Simulation summary

Q: What does DFT-r2SCAN give for a lithium-for-gold substitution in AuAl<sub>2</sub> [No. 225] (remark: not checked against measurements)?
A: The dissolution energy of Li with elemental bulk Li and Au as reference states is 2.53 eV.

Q: What does DFT-r2SCAN give for an added hydrogen atom in amorphous Ti<sub>47</sub>N<sub>33</sub>O<sub>20</sub> (in one cell, at the most stable site, with nearby atoms Ti 1.80, Ti 1.82, Ti 1.93 Å away) (remark: a learned potential made the glass)?
A: The H Bader charge is -0.60 e, the approximate partial atomic volume of hydrogen is 2.2 Å³, the H-induced change in total cell magnetization is 0.04 μ_B and the largest shift in a host atom's position (one oxygen atom) is 0.16 angstrom.

Q: What does DFT-PBEsol give for randomly placed Ir atoms on Al sites in Al [Fm-3m] (12.0 per 100 lattice sites)?
A: The density ρ is 5.09 g/cm³ and the volumetric strain with respect to the ideal crystal with an equal number of sites (error bar of at least 0.5 percentage points) is -5.7 %.

Q: What does CCSD(T) with measured sublimation enthalpies and rev-vdW-DF2's formation energy of the solid give for the reaction 5 MoCl4(g) + 29/3 SiH3N(CH3)2(g) → Mo5Si3(s) + 20/3 SiHCl3(g) + 29/3 CH3NCH2(g) + 16 H2(g)?
A: The Δ<sub>r</sub>H(298 K) is -9.84 eV.

Task: estimate the PBEsol on HSE06 geometries result for a manganese-for-zirconium substitution in m-ZrO<sub>2</sub> (charge -1, spin 2, about C1 symmetry, nucleus: Zr with 7 O at 2.06 to 2.31 Å, 3.3 Å from the atom with the most spin).
Answer: Voronoi spin population of the atom 0.010 electrons

Q: What does PBE0-D3(BJ) on r2SCAN+rVV10 geometries give for one H2 molecule in amorphous GeSe network (at one cell's lowest site, centred 2.78 Å from the nearest atom of the undisturbed glass, closest contact H to Se 2.73 Å) (remark: not checked against measurements; a learned potential made the glass)?
A: The solution energy (relative to the free gas, negative if bound) is -0.04 eV.

Q: What does r2SCAN+rVV10 give for the reaction O-H* + SiH2(NEt2)2 → O-SiH2(NEt2)* + HNEt2 (first ligand exchange) on hydroxylated cubic bixbyite In<sub>2</sub>O<sub>3</sub>(111) with 3.4 bridging OH groups per nm² (1.78 nm² cell) (remark: a more strongly bound state lies off this path)?
A: The change in the pre-reaction adsorption energy on including ZPE is 0.05 eV.

Task: estimate the PBEsol ΔSCF on r2SCAN geometries result for an O atom (bonded to 4 Hf at 2.15 to 2.33 Å; 2.4 Å from the defect's centre; 4.1 Å into the monoclinic HfO2(010) from the electrode's outer plane) at H on O's site (1.8 Å into the monoclinic HfO2(010) from the electrode's outer plane) in a stack of metal-insulator-metal stack (monoclinic HfO<sub>2</sub>(010), Mo(110) electrodes, O excess of 5.6 atoms/nm²) (remark: atoms' shifts narrowly missed their lab check; one small model of the interface; the shift's zero is unsure by a few tenths of an eV).
Answer: binding-energy shift of the O 1s photoelectron line from its mean position in defect-free m-HfO<sub>2</sub>(010) at 3–5.5 Å from the metal 0.26 eV, initial-state O 1s binding-energy shift with respect to the mean peak position 3–5.5 Å from the metal in monoclinic HfO<sub>2</sub>(010) without the defect 0.35 eV and final-state term of ΔE<sub>B</sub>(O 1s) relative to the mean E<sub>B</sub> at 3–5.5 Å from the metal in defect-free monoclinic HfO<sub>2</sub>(010) -0.09 eV

Task: estimate the r2SCAN+rVV10 on rescaled r2SCAN geometries result for interstitial carbon in Nb<sub>2</sub>N [No. 162] (most stable site, C taken from diamond) (remark: not checked against measurements; the lowest interstitial has a host atom off its site, which may take a high barrier to reach; in the undisturbed crystal it would dissolve less, bind to vacancies more strongly and perhaps move faster).
Answer: solution energy without ZPE correction -0.61 eV

Q: What does ωB97M-V//ωB97X-D3(BJ) give for the intermediate complex on the reactant side of the transition state for the gas-phase insertion RuF5 + SiCl2 → Ru(SiCl2F)F4 (quartet electronic state) (remark: not checked against measurements)?
A: The H − H(separated reactants) at 298 K is -155.0 kJ/mol.

Q: What does HISS + transition-state theory with r2SCAN prefactors give for H interstitial in amorphous In-W-Zn-O (In:W:Zn = 3:1:2) (155-atom sample no. 4) (remark: a learned potential made the glass; the activation energy is too high, to judge by measurements on In-Ga-Zn oxides)?
A: The log10 of the defect diffusion coefficient in cm²/s at 100 °C, with the Fermi level at the CBM and trapping at charge -1 is -23.6, the log10 of the defect diffusion coefficient in cm²/s at 200 °C, with the Fermi level at the CBM and trapping at charge -1 is -19.1, the log10 of the defect diffusion coefficient in cm²/s at 300 °C, with the Fermi level at the CBM and trapping at charge -1 is -16.2 and the log10 of the defect diffusion coefficient in cm²/s at 400 °C, with the Fermi level at the CBM and trapping at charge -1 is -14.1.

Q: What does HSE06 ΔSCF give for a Si atom (bonded to 4 Si at 2.36 to 2.60 Å; 2.2 Å from the defect's centre; 7.9 Å into the Si from the other interface) at a Si vacancy (charge -2; 9.3 Å into the Si from the interface) in a stack of Si<sub>3</sub>N<sub>4</sub> film on the Si(001) substrate (remark: atoms' shifts narrowly missed their lab check; one small model of the interface; the frozen core made Si's shifts 12% too large in test molecules)?
A: The Si 2p BE shift vs. the same atom without the defect is -0.95 eV.

Task: estimate the HSE06 on r2SCAN geometries result for an In atom (with a share of the trapped electrons; neighbours O at 2.13, 2.19 and 2.21 Å; nearest metal Ga at 2.80 Å; 4.32 Å from the defect) at interstitial H (charge -1; as a hydroxyl; nearest metals Ga at 2.3 Å, Zn at 2.6 Å, Ga at 2.6 Å, In at 2.8 Å and Zn at 2.9 Å) in amorphous 1:4:1 indium-gallium-zinc oxide (remark: such values missed their lab check, which had only other elements; a learned potential made the glass; metals trap two of the electrons, and in HSE06 such forms are almost never as stable as charge +1; includes a lasting rearrangement of the glass).
Answer: ¹¹⁵In NMR quadrupolar coupling parameter C_Q -362 MHz and asymmetry parameter η of the electric field gradient tensor 0.45

Q: What does DFT-r2SCAN give for a Zn atom (bonded to 4 O; 3.72 Å from the defect) at an O vacancy holding two H (charge +2; as one H on metal and a hydroxyl; the missing O was bonded to 3 Ga; nearest metals Ga at 1.8 Å, Ga at 2.0 Å, Ga at 2.2 Å, Ga at 3.1 Å and Zn at 3.6 Å) in amorphous Ga-Zn oxide (Ga:Zn = 5:1) (remark: such values missed their lab check; a learned potential made the glass)?
A: The QCC C_Q for Zn-67 is 34.5 MHz and the asymmetry parameter η of the electric field gradient tensor is 0.26.

Task: estimate the r2SCAN on r2SCAN+rVV10 geometries result for an F atom (bonded to 2 Cu of the surface) of reacted NF3 (split into NO (with O from the slab, with no bond to the surface) and 3 × F (on Cu)) on bare Cu2O(111) (coverage 0.81 per nm²) (remark: another termination may be more stable; the surface is metastable, as it has a lower form; includes a rearrangement of the slab; other products may be lower; less sure, as electrons probably drifted into a level that the hole pulls down).
Answer: F Bader charge (core-hole state, incl. hole charge) -0.04 e and number of electrons gained by the adsorbate on core-hole formation from Bader analysis, which overestimates the charge transfer 0.41

Q: What does HSE06 + a hydrogenic model with r2SCAN's band mass give for a potassium-for-antimony substitution in rhombohedral Sb<sub>2</sub>Te<sub>3</sub> [No. 166] (remark: an unsure finite-size correction; spin-orbit coupling matters here, and is left out; this method missed its lab check)?
A: The acceptor ionization energy (0/-) is 0.00 eV, the (0/-) CTL below the CBM is 0.47 eV, the (-/2-) CTL above the VBM is 0.00 eV and the (-/2-) CTL below the CBM is 0.47 eV.